Calculated properties

According to HSE, CdHgZn2S4 (P-42m) (+5.4% shear strain between [110] and [001]) has a calculated min. direct gap of 1.928 eV, an E(ε) − E(0) of 7.238 meV per atom and a tangential stress of 1.896 GPa.
At the GGA-PBEsol level, ZrCdAg2S4 (No. 121) (under biaxial strain of -0.5% in the (100) plane) shows a calculated min. direct gap of 1.394 eV.
At the HSE level, PbTi2SnO6 (Amm2) (+1.2% biaxial strain in the (001) plane) shows a calculated min. direct gap of 2.397 eV.
At the HSE level, SnPb3S2Se2 (No. 166) shows a calculated min. direct gap of 0.496 eV.
According to HSE, Cd2PAt (No. 122) has a calculated min. direct gap of 1.481 eV.
At the HSE level, Cs3RbS2 (P-4m2) (at 1.5 GPa) shows a calculated min. direct gap of 2.994 eV.
According to HSE, K5RbP2 (No. 156) (under biaxial strain of +0.75% in the (0001) plane) has a calculated min. direct gap of 0.822 eV, an E(ε) − E(0) of 0.471 meV per atom and a half-trace of the in-plane stress tensor (compression negative) of 0.274 GPa.
At the HSE03 level, GaAgFr2F6 (No. 225) (under biaxial strain of -0.75% in the (111) plane) shows a calculated min. direct gap of 4.556 eV, an E(ε) − E(0) of 0.447 meV per atom and a half-trace of the in-plane stress tensor (compression negative) of -0.522 GPa.
According to HSE, MgSnP2O8 (C2/m) (-0.5% biaxial strain in the (100) plane) has a calculated min. direct gap of 5.032 eV.
According to LDA, Sr2CaBr6 (No. 166) has a calculated min. direct gap of 4.356 eV.
At the HSE level, ScWN3 (Pm) (on the lattice of YWN3) shows a calculated min. direct gap of 1.399 eV.
At the r2SCAN+SOC level, ZrAu4S4 (No. 121) (remark: doubtful: the gap is so narrow that the bands may be crossed or inverted) shows a calculated min. direct gap of 0.186 eV.